According to r2SCAN ΔSCF on r2SCAN+rVV10 geometries, a surface Ir atom (bonded to 9 Ir, and to Cl and Nb of the adsorbate; 1.2 Å below the adsorbate-free surface's top heavy atom) beside reacted NbCl5 (split into Cl4Nb (on Ir and O) and Cl (on Ir)) on Ir(111), with a quarter layer of O in fcc hollows (2×2) (coverage 0.98 per nm²) (remark: its lab check passed, but had no case like this; other products may be lower) has an E_B(Ir 4f7/2) (E_F = 0, calibrated to one experimental line) of 60.46 eV, an Ir 4f7/2 CLS relative to the substrate component of -0.35 eV, an Ir 4f7/2 initial-state shift vs. the substrate line of -0.40 eV and a final-state (screening) contribution to the Ir 4f7/2 binding energy shift from the substrate line of 0.05 eV.